Relaxed structures from a DFT study of MoCl5 adsorbed on fluorinated monoclinic HfO2(001), with 7.6 bridging F per nm²

They can include metastable forms and reference structures, such as a clean host or a free molecule. Learned potentials proposed many of the starting structures, and made any amorphous part.

A slab (Cl5F16Hf32MoO56, net moment 1 μB), relaxed in r2SCAN+rVV10 with the first 28 atoms held:
110
Lattice="10.179 0 0 0 10.3684 0 0 0 31" pbc="T T F"
F 4.031 1.17 5
F 9.121 1.17 5
F 4.032 6.354 5
F 9.121 6.354 5
O 4.256 3.743 5.235
O 9.346 3.743 5.235
O 4.256 8.927 5.235
O 9.346 8.927 5.235
F 1.398 0.967 5.609
F 6.487 0.967 5.609
F 1.398 6.151 5.609
F 6.488 6.151 5.609
Hf 3.034 4.912 6.149
Hf 8.123 4.912 6.149
Hf 3.034 10.096 6.149
Hf 8.123 10.096 6.149
Hf 0.001 2.387 6.374
Hf 5.09 2.387 6.374
Hf 0.001 7.572 6.374
Hf 5.09 7.572 6.374
O 1.676 3.53 6.748
O 6.765 3.53 6.748
O 1.676 8.714 6.748
O 6.765 8.714 6.748
O 3.606 1.24 7.465
O 8.695 1.24 7.466
O 3.606 6.424 7.466
O 8.695 6.424 7.465
O 4.04 3.892 7.77
O 9.132 3.892 7.77
O 4.038 9.074 7.763
O 9.13 9.072 7.762
O 0.85 1.603 8.264
O 5.929 1.62 8.286
O 0.847 6.787 8.273
O 5.93 6.803 8.285
Hf 2.458 2.779 8.664
Hf 7.551 2.784 8.667
Hf 2.463 7.955 8.658
Hf 7.556 7.957 8.664
Hf 4.702 0.221 9.11
Hf 9.795 0.223 9.103
Hf 4.716 5.402 9.118
Hf 9.803 5.407 9.126
O 1.283 4.235 9.446
O 6.398 4.267 9.422
O 1.271 9.402 9.436
O 6.372 9.417 9.424
O 3.137 1.328 10.049
O 8.223 1.32 10.049
O 3.139 6.508 10.062
O 8.217 6.509 10.092
O 3.627 3.85 10.339
O 8.72 3.845 10.341
O 3.611 9.018 10.324
O 8.711 9.018 10.328
O 0.39 0.937 10.941
O 5.445 0.881 10.982
O 0.379 6.117 10.984
O 5.455 6.073 11.007
Hf 7.159 4.948 11.305
Hf 2.07 4.952 11.305
Hf 2.044 10.118 11.269
Hf 7.145 10.125 11.261
Hf 4.309 2.414 11.716
Hf 9.401 2.4 11.718
Hf 4.259 7.566 11.724
Hf 9.36 7.576 11.756
O 6.043 3.414 11.98
O 0.869 3.522 12.085
O 0.803 8.736 12.115
O 5.944 8.664 12.067
O 2.708 1.29 12.617
O 7.825 1.275 12.619
O 2.688 6.479 12.66
O 7.758 6.471 12.752
O 3.197 3.966 12.933
O 8.319 3.956 12.94
O 3.151 9.13 12.885
O 8.227 9.131 12.889
O 10.164 1.65 13.637
O 5.023 1.743 13.658
O 4.974 6.944 13.695
O 10.099 6.864 13.682
Hf 6.801 2.703 13.948
Hf 1.699 2.749 13.975
Hf 1.673 7.943 14.012
Hf 6.669 8 13.968
Hf 8.847 0.231 14.237
Hf 3.702 0.288 14.213
Hf 8.855 5.416 14.339
F 5.526 4.298 14.373
Hf 3.724 5.462 14.379
F 5.549 9.678 14.476
F 0.322 4.194 14.663
F 0.369 9.437 14.763
O 7.585 1.339 15.154
O 2.454 1.383 15.166
O 2.359 6.564 15.19
O 7.301 6.46 15.26
F 7.994 8.993 15.32
F 2.884 9.117 15.346
F 2.75 3.921 15.389
F 7.809 3.908 15.387
Cl 9.478 6.028 16.807
Cl 5.618 8.187 16.808
Cl 4.89 5.303 16.883
Mo 7.065 6.376 17.184
Cl 7.236 4.582 18.564
Cl 7.823 7.745 18.827

A slab (Cl5F16Hf32MoO56, net moment 1 μB), relaxed in r2SCAN+rVV10 with the first 28 atoms held:
110
Lattice="10.179 0 0 0 10.3684 0 0 0 31" pbc="T T F"
F 4.031 1.17 5
F 9.121 1.17 5
F 4.032 6.354 5
F 9.121 6.354 5
O 4.256 3.743 5.235
O 9.346 3.743 5.235
O 4.256 8.927 5.235
O 9.346 8.927 5.235
F 1.398 0.967 5.609
F 6.487 0.967 5.609
F 1.398 6.151 5.609
F 6.488 6.151 5.609
Hf 3.034 4.912 6.149
Hf 8.123 4.912 6.149
Hf 3.034 10.096 6.149
Hf 8.123 10.096 6.149
Hf 0.001 2.387 6.374
Hf 5.09 2.387 6.374
Hf 0.001 7.572 6.374
Hf 5.09 7.572 6.374
O 1.676 3.53 6.748
O 6.765 3.53 6.748
O 1.676 8.714 6.748
O 6.765 8.714 6.748
O 3.606 1.24 7.465
O 8.695 1.24 7.466
O 3.606 6.424 7.466
O 8.695 6.424 7.465
O 4.037 3.892 7.776
O 9.13 3.889 7.772
O 4.038 9.07 7.761
O 9.127 9.07 7.763
O 0.854 1.597 8.252
O 5.942 1.603 8.261
O 0.856 6.779 8.265
O 5.935 6.787 8.276
Hf 2.454 2.781 8.664
Hf 7.546 2.784 8.669
Hf 2.465 7.953 8.663
Hf 7.552 7.955 8.659
Hf 4.71 0.223 9.098
Hf 9.789 0.229 9.1
Hf 4.717 5.406 9.133
Hf 9.809 5.405 9.119
O 6.374 4.238 9.447
O 1.263 9.394 9.436
O 6.359 9.399 9.437
O 1.284 4.231 9.458
O 3.138 1.322 10.04
O 8.224 1.324 10.051
O 3.128 6.509 10.102
O 8.231 6.506 10.065
O 8.717 3.849 10.347
O 3.612 9.018 10.322
O 8.694 9.021 10.334
O 3.618 3.85 10.354
O 5.477 0.938 10.933
O 0.407 0.968 10.903
O 0.399 6.136 10.966
O 5.47 6.114 10.991
Hf 2.061 10.153 11.237
Hf 2.063 4.952 11.322
Hf 7.168 4.951 11.323
Hf 7.124 10.114 11.276
Hf 4.32 2.412 11.722
Hf 9.386 2.393 11.721
Hf 9.322 7.55 11.728
Hf 4.267 7.567 11.758
O 0.871 3.518 12.08
O 5.97 3.515 12.069
O 5.872 8.736 12.113
O 0.77 8.786 12.113
O 2.736 1.286 12.609
O 7.807 1.278 12.617
O 7.773 6.484 12.663
O 2.641 6.474 12.779
O 3.133 9.132 12.864
O 8.214 9.105 12.905
O 3.222 3.953 12.962
O 8.285 3.958 12.952
O 0.029 1.526 13.568
O 5.118 1.627 13.61
O 10.143 6.831 13.635
O 4.98 6.855 13.695
Hf 1.574 8.044 13.868
Hf 1.654 2.731 13.958
Hf 6.813 2.76 13.975
Hf 6.723 7.942 14.022
Hf 8.789 0.245 14.231
Hf 3.747 0.292 14.215
Hf 3.758 5.413 14.405
Hf 8.835 5.465 14.464
F 0.102 3.907 14.623
F 5.349 4.148 14.587
F 0.219 9.374 14.748
F 5.322 9.388 14.773
O 7.621 1.434 15.171
O 2.601 1.5 15.168
O 7.448 6.593 15.192
F 2.397 4.133 15.312
F 2.629 9.229 15.268
F 7.697 3.99 15.416
O 2.388 6.779 15.399
F 7.787 9.167 15.368
Cl 10.103 5.771 16.725
Cl 4.371 5.5 16.863
Mo 2.258 6.996 17.254
Cl 0.78 8.645 17.684
Cl 3.907 8.417 17.875
Cl 2.088 5.817 19.138

A slab (Cl5F16Hf32MoO56, net moment 1 μB), relaxed in r2SCAN+rVV10 with the first 28 atoms held:
110
Lattice="10.179 0 0 0 10.3684 0 0 0 31" pbc="T T F"
F 4.031 1.17 5
F 9.121 1.17 5
F 4.032 6.354 5
F 9.121 6.354 5
O 4.256 3.743 5.235
O 9.346 3.743 5.235
O 4.256 8.927 5.235
O 9.346 8.927 5.235
F 1.398 0.967 5.609
F 6.487 0.967 5.609
F 1.398 6.151 5.609
F 6.488 6.151 5.609
Hf 3.034 4.912 6.149
Hf 8.123 4.912 6.149
Hf 3.034 10.096 6.149
Hf 8.123 10.096 6.149
Hf 0.001 2.387 6.374
Hf 5.09 2.387 6.374
Hf 0.001 7.572 6.374
Hf 5.09 7.572 6.374
O 1.676 3.53 6.748
O 6.765 3.53 6.748
O 1.676 8.714 6.748
O 6.765 8.714 6.748
O 3.606 1.24 7.465
O 8.695 1.24 7.466
O 3.606 6.424 7.466
O 8.695 6.424 7.465
O 4.037 3.892 7.777
O 9.13 3.889 7.772
O 4.038 9.07 7.761
O 9.127 9.07 7.763
O 0.854 1.597 8.251
O 5.942 1.603 8.261
O 0.856 6.778 8.264
O 5.935 6.787 8.276
Hf 2.454 2.781 8.664
Hf 7.546 2.784 8.668
Hf 2.465 7.953 8.663
Hf 7.552 7.955 8.659
Hf 4.709 0.223 9.098
Hf 9.789 0.229 9.1
Hf 4.716 5.406 9.133
Hf 9.809 5.405 9.119
O 6.373 4.238 9.447
O 1.262 9.393 9.436
O 6.358 9.399 9.437
O 1.283 4.23 9.46
O 3.138 1.321 10.04
O 8.224 1.323 10.051
O 3.128 6.508 10.102
O 8.231 6.505 10.065
O 8.716 3.848 10.348
O 3.612 9.017 10.322
O 8.694 9.021 10.334
O 3.617 3.85 10.354
O 5.477 0.937 10.933
O 0.408 0.969 10.902
O 0.399 6.136 10.965
O 5.469 6.113 10.992
Hf 2.06 10.152 11.238
Hf 2.063 4.952 11.322
Hf 7.168 4.951 11.323
Hf 7.123 10.114 11.276
Hf 4.319 2.411 11.722
Hf 9.385 2.392 11.72
Hf 9.322 7.549 11.728
Hf 4.266 7.567 11.758
O 0.867 3.521 12.084
O 5.969 3.514 12.068
O 5.872 8.735 12.113
O 0.768 8.787 12.114
O 2.734 1.285 12.608
O 7.807 1.277 12.617
O 7.773 6.483 12.664
O 2.64 6.473 12.779
O 3.132 9.131 12.865
O 8.213 9.104 12.905
O 3.221 3.951 12.962
O 8.284 3.957 12.952
O 0.03 1.521 13.565
O 5.118 1.625 13.608
O 10.144 6.828 13.635
O 4.979 6.854 13.695
Hf 1.573 8.044 13.87
Hf 1.651 2.732 13.958
Hf 6.812 2.759 13.974
Hf 6.722 7.941 14.022
Hf 8.789 0.244 14.231
Hf 3.745 0.293 14.215
Hf 3.756 5.413 14.403
Hf 8.834 5.463 14.465
F 0.09 3.893 14.631
F 5.345 4.146 14.585
F 0.215 9.37 14.749
F 5.319 9.387 14.772
O 7.622 1.435 15.171
O 2.603 1.505 15.168
O 7.451 6.594 15.193
F 2.386 4.141 15.308
F 2.624 9.234 15.268
F 7.691 3.992 15.416
O 2.39 6.782 15.4
F 7.782 9.168 15.368
Cl 10.107 5.765 16.724
Cl 4.367 5.492 16.864
Mo 2.257 6.992 17.255
Cl 0.78 8.642 17.684
Cl 3.907 8.413 17.875
Cl 2.087 5.811 19.138

A slab (Cl5F16Hf32MoO56, net moment 1 μB), relaxed in r2SCAN+rVV10 with the first 28 atoms held:
110
Lattice="10.179 0 0 0 10.3684 0 0 0 31" pbc="T T F"
F 4.031 1.17 5
F 9.121 1.17 5
F 4.032 6.354 5
F 9.121 6.354 5
O 4.256 3.743 5.235
O 9.346 3.743 5.235
O 4.256 8.927 5.235
O 9.346 8.927 5.235
F 1.398 0.967 5.609
F 6.487 0.967 5.609
F 1.398 6.151 5.609
F 6.488 6.151 5.609
Hf 3.034 4.912 6.149
Hf 8.123 4.912 6.149
Hf 3.034 10.096 6.149
Hf 8.123 10.096 6.149
Hf 0.001 2.387 6.374
Hf 5.09 2.387 6.374
Hf 0.001 7.572 6.374
Hf 5.09 7.572 6.374
O 1.676 3.53 6.748
O 6.765 3.53 6.748
O 1.676 8.714 6.748
O 6.765 8.714 6.748
O 3.606 1.24 7.465
O 8.695 1.24 7.466
O 3.606 6.424 7.466
O 8.695 6.424 7.465
O 4.039 3.892 7.772
O 9.129 3.89 7.772
O 4.039 9.072 7.761
O 9.128 9.073 7.763
O 0.849 1.603 8.266
O 5.94 1.605 8.265
O 0.852 6.784 8.271
O 5.935 6.788 8.275
Hf 2.459 2.779 8.665
Hf 7.547 2.78 8.668
Hf 2.465 7.955 8.662
Hf 7.552 7.957 8.659
Hf 4.708 0.223 9.103
Hf 9.789 0.227 9.107
Hf 4.715 5.405 9.127
Hf 9.806 5.405 9.118
O 6.373 4.234 9.448
O 1.266 9.4 9.437
O 6.363 9.406 9.435
O 1.286 4.232 9.452
O 3.135 1.32 10.044
O 8.223 1.326 10.053
O 3.129 6.507 10.092
O 8.231 6.506 10.058
O 3.623 3.845 10.345
O 3.614 9.02 10.317
O 8.699 9.023 10.328
O 8.716 3.848 10.351
O 0.383 0.936 10.948
O 5.474 0.935 10.948
O 0.389 6.114 10.978
O 5.469 6.109 10.985
Hf 2.062 4.943 11.311
Hf 7.163 4.949 11.314
Hf 2.057 10.143 11.25
Hf 7.135 10.123 11.275
Hf 4.316 2.41 11.727
Hf 9.388 2.405 11.735
Hf 4.269 7.574 11.741
Hf 9.343 7.562 11.723
O 0.891 3.491 12.077
O 5.972 3.512 12.087
O 0.808 8.738 12.11
O 5.89 8.729 12.098
O 2.733 1.29 12.614
O 7.805 1.283 12.629
O 7.781 6.482 12.645
O 2.651 6.478 12.751
O 3.217 3.967 12.937
O 3.135 9.137 12.86
O 8.231 9.123 12.894
O 8.293 3.957 12.956
O 10.152 1.642 13.643
O 5.071 1.66 13.649
O 4.977 6.88 13.668
O 10.093 6.885 13.657
Hf 1.594 7.991 13.923
Hf 1.692 2.71 13.976
Hf 6.796 2.745 13.994
Hf 6.736 7.939 13.998
Hf 3.748 0.239 14.223
Hf 8.799 0.245 14.244
Hf 3.751 5.432 14.356
Hf 8.808 5.46 14.404
F 0.351 4.17 14.629
F 5.41 4.217 14.631
F 5.432 9.438 14.745
F 0.357 9.481 14.694
O 7.369 6.516 15.142
O 2.475 1.322 15.154
O 7.557 1.366 15.171
O 2.19 6.497 15.318
F 2.878 8.993 15.274
F 2.765 3.889 15.363
F 7.825 3.912 15.414
F 7.913 9.079 15.356
Cl 4.394 6.007 16.8
Cl 9.761 6.029 16.803
Mo 1.986 6.384 17.259
Cl 1.153 8.505 17.522
Cl 1.745 4.292 18.092
Cl 2.938 6.902 19.297
